Simulation summary

DFT (PBEsol) run on ZrN (#225), strained along the (100) plane normal, no lateral cell relaxation (remark: not checked against measurements; in r2SCAN an instability sets in before the peak) finished: ideal strength with lateral strains fixed at zero (first peak in true stress) = 34.1 GPa, engineering tensile strain at peak stress = 13.4 %
DFT (r2SCAN) run on NiSi (#62), MnP-type phase, cell edges b < a < c, uniaxial strain ⊥ (010), laterally clamped (remark: not checked against measurements; not well converged with the k-mesh, so an early peak may not be real; in r2SCAN an instability sets in before the peak) finished: ideal strength with lateral strains fixed at zero (first peak in true stress) = 37.0 GPa, engineering tensile strain at peak stress = 33.8 %, ratio of theoretical strength to longitudinal modulus = 0.153